Computed values

| Compound | Space group | Functional | Fermi-level DOS including spin-orbit effects [per eV per atom] |
|---|---|---|---|
| AuGa2Ti2 | P4/mbm, tetragonal | r2SCAN | 0.40 |
| AgLa4Pt3 | Pmm2, orthorhombic | r2SCAN | 0.77 |
| BiLa6Si2 | Immm, orthorhombic | r2SCAN | 0.70 |
| Sc2Au3In5 | Cmc21 | r2SCAN | 0.31 |